Calculated properties

Pt₃AgSn₄ in #64
functional: r²SCAN
cell volume per atom: 20.8 Å^3/atom

L12 YPt₃, boron at an interstitial site (Bᵢ)
functional: r²SCAN
B binding energy (one added atom): 1.85 eV
lattice volume expansion due to a single boron interstitial: 9.0 Å^3
total magnetic moment of the cell with one extra B atom relative to the pristine cell: 0.00 μ_B

Ni₃Ga₅GeSe₁₂ in #8
functional: r2SCAN+rVV10
remark: the magnetic order is undecided
largest atom-resolved magnetic moment: 1.30 μ_B
saturation magnetization: 0.02 T
energy gain of the FM state over the most stable alternative spin configuration: -51 meV per magnetic atom

SrCuSi in P63/mmc
functional: r2SCAN+rVV10
enthalpy of formation: -0.38 eV atom⁻¹

Y₂ScPt₂ in #148
functional: r²SCAN
B0: 83 GPa

(100) TiNi₁₂Zn₃ surface in #229
functional: r²SCAN
surface formation energy: 2.34 J m⁻²

SrCaYBiO₆ in #2
functional: HSE
calculated band gap Eg: 3.82 eV

NaLa₂Zr₃ in #164
functional: r²SCAN
mass per unit volume: 5.55 g/cm³
E_coh: 4.18 eV atom⁻¹
electronic DOS g(EF): 1.096 per eV per atom